Simulation summary

orthorhombic Ti3GeO8 in C222, substitutional iron impurity at the germanium site by r2SCAN, against HSE06's band edges => donor level below the CBM 2.40 eV
orthorhombic ZnSnAsP in I2_12_12_1, carbon interstitial by r2SCAN, against HSE06's band edges => donor level below the CBM 0.68 eV, acceptor transition level relative to the valence band maximum 0.83 eV, depth of the deepest CTL from the closest band edge 0.46 eV
orthorhombic In2SnO5 in Pnma, chlorine interstitial by r2SCAN, against HSE06's band edges => donor level below the CBM 1.21 eV, depth of the deepest CTL from the closest band edge 1.21 eV, acceptor transition level relative to the valence band maximum 1.30 eV
orthorhombic TiSnO4 in Cmmm, substitutional manganese impurity at the titanium site by r2SCAN, against HSE06's band edges => donor level below the CBM 3.32 eV, acceptor transition level relative to the valence band maximum 2.50 eV, depth of the deepest CTL from the closest band edge 0.90 eV
Zn3TeSe2 in Cc, Tl on Zn's site by r2SCAN+rVV10, against HSE06's band edges => donor level below the CBM 0.96 eV, depth of the deepest CTL from the closest band edge 0.96 eV, defect emission peak energy 0.92 eV, classical barrier for nonradiative carrier capture 0.54 eV
orthorhombic GaTaO4 in Pnc2, substitutional vanadium impurity at the gallium site by r2SCAN, against HSE06's band edges => donor level below the CBM 2.33 eV, acceptor transition level relative to the valence band maximum 4.07 eV, depth of the deepest CTL from the closest band edge 2.33 eV
monoclinic Cu2CdSnSeS3 in Cm, lithium interstitial by a hydrogen-like model (on r2SCAN's band mass) (remark: a hydrogen-like estimate) => donor level below the CBM 0.01 eV, depth of the deepest CTL from the closest band edge 0.01 eV
cubic perovskite SrTiO3, magnesium interstitial by a hydrogen-like model (on r2SCAN's band mass) (remark: a hydrogen-like estimate) => donor level below the CBM 0.00 eV, depth of the deepest CTL from the closest band edge 0.00 eV
tetragonal BeCdGe2As4 in I-4, cadmium interstitial by r2SCAN, against HSE06's band edges => donor level below the CBM 0.49 eV, depth of the deepest CTL from the closest band edge 0.49 eV
tetragonal AgHg2AlS4 in I-42m, substitutional copper impurity at the mercury site by r2SCAN, against HSE06's band edges => donor level below the CBM 1.53 eV, acceptor transition level relative to the valence band maximum 0.82 eV, depth of the deepest CTL from the closest band edge 0.74 eV
monoclinic Mg2Ni3O8 in C2/m, substitutional ruthenium impurity at the nickel site by r2SCAN, against HSE06's band edges => donor level below the CBM 0.96 eV, depth of the deepest CTL from the closest band edge 0.96 eV, defect emission peak energy 1.46 eV, classical barrier for nonradiative carrier capture 2.66 eV
Sr2Ga2O5 in Pbca, interstitial Cd by r2SCAN, against HSE06's band edges => donor level below the CBM 1.21 eV, depth of the deepest CTL from the closest band edge 1.21 eV
Ruddlesden–Popper Sr3Ti2O7, substitutional sodium impurity at the strontium site by r2SCAN, against HSE06's band edges => donor level below the CBM 2.75 eV, acceptor transition level relative to the valence band maximum 0.68 eV, depth of the deepest CTL from the closest band edge 0.68 eV
orthorhombic MgSiAsP in I2_12_12_1, selenium interstitial by r2SCAN, against HSE06's band edges => donor level below the CBM 1.15 eV, depth of the deepest CTL from the closest band edge 0.73 eV
orthorhombic Ag2SnTe2Se in Cmc2_1, zinc interstitial by r2SCAN+rVV10, against HSE06's band edges => donor level below the CBM 0.13 eV, depth of the deepest CTL from the closest band edge 0.17 eV
monoclinic Tm2S3 in P2_1/m, substitutional silicon impurity at the sulfur site by r2SCAN, against HSE06's band edges (remark: 4f levels left out) => donor level below the CBM 0.79 eV
hexagonal BN, substitutional manganese impurity at the boron site by r2SCAN+rVV10, against HSE06's band edges => donor level below the CBM 3.33 eV, acceptor transition level relative to the valence band maximum 3.53 eV, depth of the deepest CTL from the closest band edge 2.19 eV, defect emission peak energy 2.83 eV, classical barrier for nonradiative carrier capture 4.06 eV
tetragonal Ga4GeSb2Se in I-42m, copper interstitial by a hydrogen-like model (on r2SCAN's band mass) (remark: a hydrogen-like estimate) => donor level below the CBM 0.00 eV, depth of the deepest CTL from the closest band edge 0.00 eV
orthorhombic Sc2S3 in Fddd, substitutional tin impurity at the scandium site by r2SCAN, against HSE06's band edges => donor level below the CBM 0.68 eV, acceptor transition level relative to the valence band maximum 1.43 eV, depth of the deepest CTL from the closest band edge 0.68 eV
8H-SiC, substitutional copper impurity at the silicon site by r2SCAN, against HSE06's band edges => donor level below the CBM 2.15 eV, acceptor transition level relative to the valence band maximum 1.51 eV, depth of the deepest CTL from the closest band edge 1.15 eV, defect emission peak energy 1.30 eV, classical barrier for nonradiative carrier capture 2.08 eV
cinnabar (HgS) in P3_221, aluminum interstitial by r2SCAN+rVV10, against HSE06's band edges => donor level below the CBM 0.45 eV, acceptor transition level relative to the valence band maximum 1.76 eV, depth of the deepest CTL from the closest band edge 0.87 eV
Nb9VO25 in I-4, Bi on Nb's site by r2SCAN, against HSE06's band edges => donor level below the CBM 2.19 eV, depth of the deepest CTL from the closest band edge 1.57 eV
zinc blende CdTe in F-43m, nitrogen interstitial by r2SCAN, against HSE06's band edges => donor level below the CBM 0.95 eV, acceptor transition level relative to the valence band maximum 1.44 eV, depth of the deepest CTL from the closest band edge 0.56 eV
anatase TiO2 in I4_1/amd, lithium interstitial by a hydrogen-like model (on r2SCAN's band mass) (remark: a hydrogen-like estimate) => donor level below the CBM 0.00 eV, depth of the deepest CTL from the closest band edge 0.00 eV